We ran HSE06 with spin-orbit coupling where it matters, over all directions on Hf₂OS₃ in P2₁/m (carriers: electrons) and found that its mean electron mass is 0.76 electron masses.
When BaCu2O4 in C2/m (temperature: 300) is calculated with r²SCAN+U, the lattice thermal conductivity along c at 300 K by the Boltzmann equation in r2SCAN+U is 2.97 W/(m K).
When Ba₃Sc₂Te₄S₂ in C2/c (temperature: 300) is calculated with Boltzmann equation in PET-MAD, on a structure that the potential relaxed and DFT didn't, the mean width of the phonons, as a share of their frequency, at 300 K by the Boltzmann equation in a learned potential is 10.20 %.
When OsSi₇ in R3̄ is calculated with r2SCAN meta-GGA, the shear modulus is 100 GPa and the Young's modulus is 243 GPa.
We ran r2SCAN meta-GGA on the (112) surface of Co5Pt2 in C2/m and found that its surface energy is 1.91 J/m².
We ran HSE06 hybrid DFT on Sb₁₂SiO₂₀ in I4̄ and found that its net moment is 0.00 μB per atom.
When Ca2H2Te in P-3m1 is calculated with r²SCANh, the calculated least direct gap is 2.85 eV, the density is 3.27 g/cm³ and the energy above competing phases is 101 meV/atom.
We ran r2SCAN meta-GGA on the (100) surface of Cs16NaLi7Ta8O32 in P1 and found that its surface energy is 0.24 J/m².
When iridium monoboride in F4̄3m is calculated with HSE06 hybrid DFT, the calculated least direct gap is 0.44 eV.
When PdSiSe3 in C2/m is calculated with G0W0@r²SCAN, the complexity factor of the electrons by G0W0 is 2.5, the electron mass by G0W0, in the lightest direction is 0.33 mₑ, the electron mass by G0W0, in the heaviest direction is 1.80 mₑ, the assured complexity factor of the electrons by G0W0 is 2.5 and the assured density-of-states mass of the electrons by G0W0 is 0.86 mₑ.
When MgBe2S3 in Cc (temperature: 300) is calculated with r²SCAN+rVV10, the lattice thermal conductivity along c at 300 K by the Boltzmann equation in r2SCAN is 23.75 W/(m K).
We ran a learned potential, Reuss's bound at 300 K, on a structure that the potential relaxed and DFT didn't on LiErPdSn in F4̄3m and found that its Reuss bulk modulus at 300 K by a learned potential is 90.7 GPa.